Formula	Symmetry	Method	m_L(Mn) with the spin axis along [0.69 0 1] [μB]
Mn₂Si₂O₇	C2/m	r2SCAN+SOC	-0.003